Computed values

crystal  space group  system  method  remark  result
Pt$_2$AuZn$_6$  C2/m  (001)-oriented surface, film 15.7 angstroms in thickness  DFT-PBEsol  -  DOS near E$_F$ (about ±0.2 eV) 0.243 states/eV per atom
Ca$_2$Ni$_2$GaC  Immm  -  hybrid DFT (HSE06)  -  DOS near E$_F$ (about ±0.2 eV) 0.273 states/eV per atom
InGaBSb$_3$  Imm2  (100)-oriented surface, film 8.3 angstroms in thickness  DFT (r2SCAN)  -  DOS near E$_F$ (about ±0.2 eV) 0.130 states/eV per atom
MgIn$_2$As$_2$  -  thin (10$\bar{1}$0)-oriented layer, film thickness ~10 Å, plane indexed on the ordered lattice, Ga replacing the outermost In atoms  HSE03  doubtful  DOS near E$_F$ (about ±0.2 eV) 0.500 states/eV per atom
Sc$_5$MnCu$_4$  P4/mmm  (110)-oriented surface, film 6.7 angstroms in thickness  hybrid DFT (HSE06)  -  DOS near E$_F$ (about ±0.2 eV) 0.638 states/eV per atom; largest local magnetic moment (spin contribution) 4.129 Bohr magnetons
TaNb2W3  P4/mmm  -  DFT (r2SCAN)  -  DOS near E$_F$ (about ±0.2 eV) 0.698 states/eV per atom
MgPtAs  F-43m  (110) surface, 6.4 Å film  r²SCAN+SOC  doubtful  DOS near E$_F$ (about ±0.2 eV) 0.446 states/eV per atom
Mg3ScNi4  P4/mmm  (110) surface, 8.7 Å film  DFT (r2SCAN)  -  DOS near E$_F$ (about ±0.2 eV) 0.466 states/eV per atom